DFT results

We ran DFT (PBEsol) on randomly placed Si vacancies in ruthenium silicide RuSi in #221 (11.8 defects per 100 lattice sites, i.e. 24% of the Si sublattice) and found that its typical Si–Si NN distance is 2.82 Å, its typical nearest-neighbor distance from Si to Ru is 2.41 Å and its typical Ru–Ru NN distance is 2.81 Å.
We ran DFT (PBEsol) on randomly placed Si vacancies in IrSi in Pnma (6.0 per 100 lattice sites, or 12% of the Si sites) (remark: a cell changed shape, which a film might not allow) and found that its typical Si–Si NN distance is 2.65 Å, its typical nearest-neighbor distance from Si to Ir is 2.39 Å and its typical Ir–Ir NN distance is 2.86 Å.